Calculated properties

At the N12-SX level, VAl in Cmmm, orthorhombic shows a calculated Eg of 0.00 eV.

At the SevenNet-l3i5 (machine-learned potential) level, CaLa2SnO in P4/mmm, tetragonal shows a Hill shear modulus of 21.67 GPa, an aggregate Young's modulus Y (VRH) of 57.82 GPa, a second-order elastic constant C11 of 88.56 GPa, a second-order elastic constant C12 of 39.95 GPa, a second-order elastic constant C13 of 43.89 GPa and a second-order elastic constant C33 of 90.78 GPa.

According to HSE06, SrRh2As2 in P3_221, trigonal (on the lattice of SrRh2P2) has a calculated Eg of 0.26 eV.

According to HSE06, PbHgSe2 in R3m, rhombohedral has a calculated Eg of 1.07 eV.

At the r²SCAN+rVV10 level, GaSb3Se4Te2 in R3m shows a crystal density of 6.098 g cm⁻³, a mean nearest-neighbour distance of 2.805 Å, an a of 4.040 Å, a length of lattice vector c of 58.15 Å and an average distance from the Ga site to its 6 nearest neighbors of 2.793 Å.

According to PBEsol, K2LiAlH6 in Fm-3m (at 1.5 GPa) has a lowest Γ-point phonon frequency excluding acoustic modes (imaginary reported as negative) of 163.5 cm^-1, a mean electronic dielectric constant ε∞ of 3.733, a mean long-wavelength refractive index of 1.932 and an optical anisotropy Δn (ne − no) of 0.000.

At the PBEsol level, LaFCl2 in C2/c, monoclinic (remark: without LO-TO splitting) shows a top zone-centre optical mode of 426 cm^-1.

At the SevenNet-l3i5+D3(BJ) (machine-learned potential) level, Lu3ScC2Cl4 in Pm, monoclinic shows a bulk modulus K of 39 GPa.